{"formula": "monoclinic HfO2", "sg": "P21/c", "case": "O(i)-O(i) associate, charge -1, spin 1/2, about C1 symmetry, nucleus: Hf with 7 O at 2.05 to 2.25 Å, 3.02 Å from the atom with the most spin", "xc": "r2SCAN on HSE06 geometries", "remark": "this charge is never the stable one; the isotropic part lacks core polarization", "isotropic component of the ¹⁷⁷Hf hyperfine tensor [MHz]": -11.1, "dipolar ¹⁷⁷Hf hyperfine coupling constant T (A∥ = a_iso + 2T) [MHz]": -0.38}
{"formula": "HfSiO4", "sg": "I41/amd", "case": "vacancy of O next to a vacancy of O, charge -1, spin 1/2, about C1 symmetry, nucleus: Hf with 7 O at 2.11 to 2.28 Å, 3.49 Å from the atom with the most spin", "xc": "PBEsol on HSE06 geometries", "remark": "hardly checked against measurements for such a metal; this charge is never the stable one; the orbital term is left out, and may be large; the isotropic part lacks core polarization", "isotropic component of the ¹⁷⁷Hf hyperfine tensor [MHz]": 42.6, "dipolar ¹⁷⁷Hf hyperfine coupling constant T (A∥ = a_iso + 2T) [MHz]": 5.06}